Calculated properties

PbNb2O6 (C2/m) by AM05 => hole mass (harmonic mean over directions) 0.723 m_e
ZnPSe2S (P-1) by MACE-MPA-0+D3(BJ) (machine-learned potential) => volume 22 Å³ per atom
ScPdIn (Cmcm) by WC => computed band gap 0.0 eV
LaAuSe2 (C2/m), -1% biaxial strain in the (001) plane by DFT-r2SCAN => lowest optical phonon at the zone centre (negative if imaginary) 41.89 cm⁻¹, mean electronic relative permittivity 7.058, long-wavelength refractive index (mean over directions) 2.657